Computed values

At the Stillinger-Weber (force field) level, CdZn3SeTeS2 (Amm2, #38) shows a mean atomic volume of 24.0 Å³/atom.
At the WC level, Ba2CuO2F2 (I4/mmm, #139) shows a formation enthalpy of -2.79 eV atom⁻¹.